Calculated properties

formula, case, theory, remark, result
"TiN(111) capped by 1 ML O in the next-layer N positions, with one in three O bearing H", "reaction O-H* + Hf(NMe2)4 → O-Hf(NMe2)3* + HNMe2 (Hf(NMe2)4 = tetrakis(dimethylamido)hafnium) at a full inhibitor layer of trimethoxy(propyl)silane (bound by Si(nPr)(OMe)3 + H* → SiC5H13O2* + CH4O; 1.8 per nm²), less one molecule per cell,, in-plane cell area 1.62 nm², pressure of the gas 10 Pa", transition-state theory on optB88-vdW//r2SCAN+rVV10, not checked against measurements; an upper limit; with estimated vibrations, log10 of the reactive sticking probability at 250 °C 0.0
amorphous Al2O3 with 7.2×10¹⁴ OH/cm², "reaction [C4H10O3P]* + Mo(PhEt)2 → [C4H10O3P]Mo(PhEt)* + PhEt (Mo(PhEt)2 = bis(ethylbenzene)molybdenum) at a full inhibitor layer of butylphosphonic acid (bound by BuPO3H2 + OH* → PC4H10O3* + H2O; 5.4 per nm²), in-plane cell area 1.11 nm², pressure of the gas 10 Pa", transition-state theory on optB88-vdW//r2SCAN+rVV10, "not checked against measurements; from a constrained structure, not a true saddle; one patch of a glass that a learned potential made; the constraint may raise the top; the reference layer relaxed to a lower form; the slab has a lower form; with estimated vibrations", log10 of the reactive sticking probability at 250 °C -34.5
"model ruthenium native oxide, disordered RuO2 on Ru(0001), OH density 3.8 per nm²", "reaction Ru(tmm)(CO)3 → Ru(tmm)(CO)2* + CO (Ru(tmm)(CO)3 = tricarbonyl(trimethylenemethane)ruthenium), in-plane cell area 1.57 nm², pressure of the gas 10 Pa", transition-state theory on optB88-vdW//r2SCAN+rVV10, r2SCAN+rVV10 missed its lab check on sticking probabilities; its electronic state is in doubt; one patch of a glass that a learned potential made; other bonds change too; with estimated vibrations, log10 of the reactive sticking probability at 250 °C -8.6
"Mo native oxide, modeled as a-MoO3 with 4.1 OH/nm²", "reaction OH* + aniline → NHPh* + H2O, in-plane cell area 1.46 nm², pressure of the gas 10 Pa", transition-state theory on rev-vdW-DF2//r2SCAN+rVV10, this method missed its lab check on sticking probabilities; an upper limit; one patch of a glass that a learned potential made; with estimated vibrations, log10 of the reactive sticking probability at 250 °C -8.6
bare Ru(0001), "reaction RuO4 → RuO3* + O* at a full inhibitor layer of methanethiol (bound by MeSH → CH3S* + ½ H2; 6.3 per nm²), less one molecule per cell,, 1.57 nm² cell, gas at 10 Pa", transition-state theory on optB88-vdW//r2SCAN+rVV10, "not checked against measurements; from a constrained structure, not a true saddle; the inhibitors move aside, over an unknown barrier; with estimated vibrations", log10 of the reactive sticking probability at 250 °C 0.0
gas-phase ligand exchange Pt(CH3)2(cod) + AlCl3 → Pt(CH3)(cod)Cl + Al(CH3)Cl2, "cod: 1,5-cyclooctadiene", transition-state theory with Eckart tunneling on ωB97M-V//ωB97X-D3(BJ), "not checked against measurements; part of the path wasn't followed, so the barrier may be higher; overstated, as the saddle lies below the reactants", log10 of the reaction efficiency k/k_coll at 100 °C in the high-pressure limit -1.0; log10 of the reaction efficiency k/k_coll at 200 °C in the high-pressure limit -0.7; log10 of the reaction efficiency k/k_coll at 300 °C in the high-pressure limit -0.9; log10 of the reaction efficiency k/k_coll at 400 °C in the high-pressure limit -1.5
metathesis reaction MoO2Br2 + Al(C2H5)3 → MoO2(C2H5)Br + Al(C2H5)2Br in the gas phase, -, transition-state theory with Eckart tunneling on ωB97M-V//ωB97X-D3(BJ), "not checked against measurements; overstated, as the saddle lies below the reactants", log10 of the reaction efficiency k/k_coll at 100 °C in the high-pressure limit -2.4; log10 of the reaction efficiency k/k_coll at 200 °C in the high-pressure limit -3.4; log10 of the reaction efficiency k/k_coll at 300 °C in the high-pressure limit -4.0; log10 of the reaction efficiency k/k_coll at 400 °C in the high-pressure limit -4.4
clean W(110), "reaction MoO2Cl2 → MoO2Cl* + Cl* at a full inhibitor layer of bis(dimethylamino)dimethylsilane (bound by SiMe2(NMe2)2 → SiC4H12N* + C2H6N*; 1.3 per nm²), less one molecule per cell,, in-plane cell area 1.48 nm², pressure of the gas 10 Pa", transition-state theory on r2SCAN+rVV10, not checked against measurements; an upper limit; with estimated vibrations, log10 of the reactive sticking probability at 400 °C 0.0
"β-Si3N4(0001) surface with OH and NH densities of 6.0 and 6.0 nm⁻², respectively", "reaction O-H* + Hf(NEtMe)4 → O-Hf(NEtMe)3* + HNEtMe (Hf(NEtMe)4 = tetrakis(ethylmethylamido)hafnium), in-plane cell area 1.50 nm², pressure of the gas 10 Pa", transition-state theory on rev-vdW-DF2//r2SCAN+rVV10, this method missed its lab check on sticking probabilities; an upper limit; no saddle was found; the slab has a lower form, log10 of the reactive sticking probability at 250 °C 0.0
gas-phase reaction Al(CH3CH(CH3)O)(CH3)2 + cyclo[NHSiH2NHSiH2] → Al(cyclo[NSiH2NHSiH2])(CH3)2 + CH3CH(CH3)OH, second reactant: a molecular model of a silazane ring of two Si; surface modeled: silicon nitride, transition-state theory with Eckart tunneling on ωB97M-V//ωB97X-D3(BJ), "not checked against measurements; a structure keeps a stray imaginary mode; overstated, as the saddle lies below the reactants", log10 of the reaction efficiency k/k_coll at 100 °C in the high-pressure limit -3.6; log10 of the reaction efficiency k/k_coll at 200 °C in the high-pressure limit -3.4; log10 of the reaction efficiency k/k_coll at 300 °C in the high-pressure limit -3.8; log10 of the reaction efficiency k/k_coll at 400 °C in the high-pressure limit -4.2
gas-phase oxidative addition MoCp(CO)(NO) + SiH2Cl2 → Mo(SiH2Cl)CpCl(CO)(NO), -, transition-state theory with Eckart tunneling on ωB97M-V//ωB97X-D3(BJ) (ωB97X-V for some structures), "this method missed its lab check on rates; overstated, as the saddle lies below the reactants; may be far slower at low pressure", log10 of the reaction efficiency k/k_coll at 100 °C in the high-pressure limit 0.0; log10 of the reaction efficiency k/k_coll at 200 °C in the high-pressure limit -0.2; log10 of the reaction efficiency k/k_coll at 300 °C in the high-pressure limit -1.0; log10 of the reaction efficiency k/k_coll at 400 °C in the high-pressure limit -1.7
the gas-phase insertion BCl3 + SiF2 → BCl2SiClF2, -, transition-state theory with Eckart tunneling on ωB97M-V//ωB97X-D3(BJ), this method missed its lab check on rates; may be far slower at low pressure, log10 of the reaction efficiency k/k_coll at 100 °C in the high-pressure limit -7.2; log10 of the reaction efficiency k/k_coll at 200 °C in the high-pressure limit -6.7; log10 of the reaction efficiency k/k_coll at 300 °C in the high-pressure limit -6.3; log10 of the reaction efficiency k/k_coll at 400 °C in the high-pressure limit -6.0